Computed values

We ran r2SCAN+rVV10 on an isolated W adatom on Mo(110) with 25% Ag in the top layer (remark: the adatom is metastable, as it's lower once it enters or rearranges the surface; the added element's arrangement is assumed) and found that its energy change on swapping places with a surface atom is -2.412 eV.

We ran DFT (PBEsol) on an isolated W adatom on Cu(111) with 25% Mo in the top layer (remark: the adatom is metastable, as it's lower once it enters or rearranges the surface; the adatom is partly embedded, or the surface buckles under it; the added element's arrangement is assumed) and found that its energy change on swapping places with a surface atom is -2.198 eV.

When a Hf adatom on Rh(100) is calculated with r2SCAN+rVV10 (remark: the program warned about an electronic state), the energy change on swapping places with a surface atom is -0.350 eV.

We ran r2SCAN+rVV10 on a Ta adatom on W(100) (remark: the slab's magnetism may be an artefact) and found that its energy change on swapping places with a surface atom is -0.213 eV.

We ran r2SCAN+rVV10 on an In adatom on Al(100) and found that its energy change on swapping places with a surface atom is 0.526 eV.

We ran r2SCAN+rVV10 on a single Ge adatom on Ag(111) and found that its energy change on swapping places with a surface atom is 0.225 eV.

We ran DFT (PBEsol) on an isolated Cu adatom on Ta(110) with 25% Cr in the top layer (remark: the added element's arrangement is assumed) and found that its energy change on swapping places with a surface atom is 1.026 eV.

We ran r2SCAN+rVV10 on an isolated Ru adatom on a pseudomorphic Cu monolayer on Pt(111) (remark: the adatom is metastable, as it's lower once it enters or rearranges the surface; it's partly embedded in the top layer; functionals disagree on its spin; the added element's arrangement is assumed) and found that its energy change on swapping places with a surface atom is -0.676 eV.